Calculated properties

amorphous oxide of In and Ga in the atomic ratio 1:1, O atom (bonded to 2 In and 1 Ga; 3.50 Å from the defect) at an O vacancy (charge 0; the missing O was bonded to 3 In; nearest metals In at 1.7 Å, In at 1.9 Å, In at 2.6 Å, Ga at 3.4 Å and Ga at 3.5 Å); r2SCAN (remark: not checked against measurements; a learned potential made the glass; with the core hole its sign may differ); initial-state O 1s binding-energy shift (relative to its element's mean in the defect-free film) -0.57 eV; initial-state O 1s binding-energy shift (relative to the same atom without the defect) -0.13 eV
amorphous oxide of In and Zn in the atomic ratio 1:2, O atom (bonded to 4 In; 3.14 Å from the defect) at an O vacancy holding one H (charge +1; as H on metal; the missing O was bonded to 3 In and 1 Zn; nearest metals Zn at 2.1 Å, In at 2.1 Å, In at 2.6 Å, In at 3.1 Å and In at 3.2 Å); r2SCAN (remark: not checked against measurements; a learned potential made the glass; without the cell's charged background, about 0.2 eV higher per unit of positive charge; with the core hole its sign may differ); initial-state O 1s binding-energy shift (relative to its element's mean in the defect-free film) -0.23 eV; initial-state O 1s binding-energy shift (relative to the same atom without the defect) 0.22 eV
low-density a-InGaZnO4 (ρ = 4.75 g/cm³), O atom (bonded to 1 In, 1 Ga and 1 Zn; 2.72 Å from the defect) at an O vacancy (charge 0; the missing O was bonded to 2 In, 1 Ga and 1 Zn; nearest metals Zn at 1.8 Å, Ga at 1.9 Å, In at 2.6 Å, In at 2.6 Å and Ga at 3.3 Å); r2SCAN (remark: not checked against measurements; a learned potential made the glass; with the core hole its sign may differ); initial-state O 1s binding-energy shift (relative to its element's mean in the defect-free film) -0.44 eV; initial-state O 1s binding-energy shift (relative to the same atom without the defect) 0.14 eV
amorphous In-Zn oxide (In:Zn = 1:1), O atom (bonded to 4 In; 2.77 Å from the defect) at interstitial H (charge -1; as H on metal; nearest metals In at 1.7 Å, In at 1.9 Å, In at 2.7 Å, In at 2.8 Å and In at 3.4 Å); r2SCAN (remark: not checked against measurements; a learned potential made the glass; usually not the lowest form at this charge; without the cell's charged background, about 0.2 eV higher per unit of positive charge; with the core hole its sign may differ); initial-state O 1s binding-energy shift (relative to its element's mean in the defect-free film) 0.13 eV; initial-state O 1s binding-energy shift (relative to the same atom without the defect) 0.20 eV